First-principles data

tantala in Cmmm, (010) surface, 19.7 Å film
functional: HSE06@PBE
electron affinity: 4.1 eV
experimental value: Ta2O5 (phase not stated): electron affinity 3.3 eV

HZO, (010)-cut slab, about 10 Å thick (on the ordered crystal's own axes)
functional: HSE06@PBE
electron affinity: 3.0 eV